Simulation summary

We ran rev-vdW-DF2//r2SCAN+rVV10 on the reaction O-[C3H9Si]* + AlEt3 → O-AlEt2* + [C3H9Si]Et (AlEt3 = triethylaluminium) at a full inhibitor layer of (dimethylamino)trimethylsilane (bound by SiMe3(NMe2) + H* → SiC3H9* + C2H7N; 2.8 per nm²), less one molecule per cell, on non-crystalline SiO2 with 4.1 surface OH groups per square nanometer (supercell area of 1.45 nm²) (remark: not checked against measurements; one patch of a glass that a learned potential made; the slab has a lower form) and found that its transition-state energy (relative to the separated reactants) is 1.45 eV, its activation barrier (from the adsorbed state) is 2.34 eV, its reaction energy (from the separated reactants to the adsorbed products) is -1.22 eV and its reaction energy (from the separated reactants to the separated products) is -0.98 eV. When the reaction [C2H3O2]* + WF6 → F* + [C2H3O2]WF5 at a full inhibitor layer of acetic acid (bound by AcOH + NH2* → C2H3O2* + NH3; 4.3 per nm²), less one molecule per cell, on amorphous Si3N4 film surface with NH2 and NH site densities of 4.3 and 4.3 nm⁻², respectively (supercell area of 1.16 nm²) is calculated with optB88-vdW//r2SCAN+rVV10 (remark: not checked against measurements; a higher saddle may lie on the way; an unconfirmed saddle; its edge-sharing tetrahedra may be unusually reactive; one patch of a glass that a learned potential made; the slab has a lower form), the transition-state energy (relative to the separated reactants) is 0.84 eV and the activation barrier (from the adsorbed state) is 1.57 eV. We ran optB88-vdW//r2SCAN+rVV10 on the reaction [C6H17N2Si]* + Ru(dmbd)(CO)3 → [C6H17N2Si]Ru(dmbd)(CO)2* + CO (Ru(dmbd)(CO)3 = tricarbonyl(2,3-dimethylbutadiene)ruthenium) at a full inhibitor layer of bis(dimethylamino)dimethylsilane (bound by SiMe2(NMe2)2 → SiC6H17N2* + ½ H2; 1.9 per nm²) on clean Ru(0001) surface (supercell area of 1.57 nm²) (remark: not checked against measurements; an unconfirmed saddle) and found that its transition-state energy (relative to the separated reactants) is 0.86 eV and its activation barrier (from the adsorbed state) is 1.55 eV. When the reaction Ru(EtCp)2 → Ru(EtCp)* + EtCp* (Ru(EtCp)2 = bis(ethylcyclopentadienyl)ruthenium) at a full inhibitor layer of acetic acid (bound by AcOH → C2H3O2* + ½ H2; 7.4 per nm²) on clean W(110) surface (supercell area of 1.48 nm²) is calculated with optB88-vdW//r2SCAN+rVV10 (remark: not checked against measurements; a surface atom is drawn up, over an unknown barrier; from a constrained structure, not a true saddle; its electronic state is in doubt; the inhibitors move aside, over an unknown barrier), the transition-state energy (relative to the separated reactants) is 9.32 eV, the activation barrier (from the adsorbed state) is 10.05 eV and the shift of the transition-state energy by the inhibitor (inhibited less uninhibited surface, each at its best site) is 12.08 eV.